HISS predicts that HfZr2Pd (space group No. 123) has a volume of 20.6 Å³ per atom.